Calculated properties

Crystal & System & Method & Remark & Energy change on moving the solute from its most stable bulk Rh site to the most stable segregation site (negative if bound) [eV] \\
\hline
Ni-doped Σ7 (321)[-111] symmetric tilt grain boundary of fcc Rh & 1.23 solute atoms per nm² & RPBE & the same calculation in r2SCAN missed its lab check & -0.24 \\